Formula & Space group & System & Method & Weiss constant from a fit to ordered spin states [K] \\
\hline
FeAgLi2F6 & R3, no. 146 & transition: Néel & r2SCAN+U fit to orders & -5 \\